When MgRuO4 (Pnc2) (at 600 K) is calculated with r2SCAN meta-GGA, the phonon frequency at 50% of cumulative κ_lat (grain size 100 nm) is 107 1/cm and the phonon frequency at 90% of cumulative κ_lat (grain size 100 nm) is 272 1/cm.
We ran r2SCAN meta-GGA on orthorhombic AgCu2PS4 (Pmn2_1) (remark: signs depend on the cell's orientation) and found that its electrooptic constant r33 is 2.13 pm/V, its electrooptic constant r23 is -1.91 pm/V, its electrooptic constant r42 is -1.52 pm/V, its electrooptic constant r13 is -1.10 pm/V and its electrooptic constant r51 is -1.04 pm/V.
We ran r²SCAN and r²SCAN+rVV10 on orthorhombic Ba2BiAlS5 (Cmc2_1) and found that its clamped-ion dielectric permittivity ε(∞) is 5.80, its ionic dielectric constant is 13.0, its refractive index n is 2.41, its Δn is 0.220, its normal-incidence reflectivity from ε_∞ is 0.171 and its high-frequency polarizability α_∞ is 35.1 Å³ per formula unit.
When monoclinic FeTiO3 (ferrous titanate) (Cc) is calculated with r²SCAN+U and HSE06, the maximum longitudinal piezoelectric modulus e is 3.28 C/m², the effective d_33 along the optimum direction is 24.2 pC/N, the highest shear-mode piezoelectric charge coefficient is 45.0 pC/N, the absolute value of the hydrostatic piezoelectric modulus d_h is 8.8 pC/N, the largest longitudinal piezoelectric voltage constant is 75.8 mV m/N and the highest thickness coupling coefficient k_t² is 16.3 %.